| formula | space group | functional | remark | formation enthalpy [eV/atom] | experiment |
|---|---|---|---|---|---|
| C2Ge2Si3Ta | P3m1, #156 | GGA-PBEsol | - | 0.33 | - |
| BiO2SSc | Cmcm, #63 | GGA-PBEsol | - | -1.98 | - |
| TiW2 | Fmmm | GGA-PBE | - | -0.01 | - |
| Ge2WCrTe6 | R3 | DFT-LDA | doubtful: it includes the strain energy of another functional's geometry | 0.12 | - |
| Ge3PbSSeTe2 | Pmm2, #25 | rev-vdW-DF2 | doubtful: it includes the strain energy of another functional's geometry | -0.28 | - |
| Al2As4Ga3P | R3m, #160 | GGA-PBE | - | -0.41 | - |
| ordered Ga0.2Al0.8As | R3m, #160 | DFT-LDA | doubtful: it includes the strain energy of another functional's geometry | -0.45 | - |
| H4Li4O10SSe | P1, #1 | RPBE | doubtful: it includes the strain energy of another functional's geometry | -1.37 | - |
| MoReS4Ta2Te4 | Pm, #6 | PBE+D3(BJ) | - | -0.65 | - |
| MoSi2-type AlAu2 | - | r²SCAN | doubtful: it includes the strain energy of another functional's geometry | -0.32 | AlAu2 (γ): formation enthalpy -104.7 kJ/mol |
| NbPSe | Immm, #71 | GGA-PBEsol | - | -0.83 | - |
| ordered Si0.5Ge0.5 | Cm, #8 | GGA-PBE | - | 0.02 | - |
| Al2As3B | P3m1, #156 | GGA-PBEsol | - | -0.09 | - |
| As8PdPt3 | R-3, #148 | r²SCAN | - | -0.55 | - |
| AsNb2P3Ta2 | C2, #5 | GGA-PBE | - | -0.90 | - |
| FeMnP2 | Pmn2_1, #31 | GGA-PBEsol | - | -0.76 | - |